DFT results

Be2AlSbTe2 (No. 44) by r2SCAN+rVV10 → formation enthalpy -0.3 eV/atom
Ca3Mn3SnO8 (R-3m) by HSE06 hybrid DFT → magnetic moment 0.0 μB per atom
scandium zirconate (No. 2), neutral missing O atom, O-rich limit by r2SCAN meta-GGA → energy of formation 6.5 eV
EuAg7GaSn3Te4Se8 (No. 1) by r2SCAN+rVV10 → bulk modulus B 35 GPa
Ca2NbSbO7 (No. 46) by r2SCAN meta-GGA → calculated density 4.80 g/cm3, signed distance to the hull of all other phases (positive above) 28 meV atom⁻¹, atomisation energy per atom 5.73 eV/atom
ZnSO4 (F-43m) by r2SCAN+U, scaled to measurement → r2SCAN+U-derived photon energy of Mn(II) emission 2.71 eV
CsAgZrSeS2 (No. 11) by r2SCAN meta-GGA → bulk modulus B 35 GPa
Mn5O6(TeO3)2 (No. 2) by r2SCAN+U+rVV10 → magnetic moment 0.0 μB per atom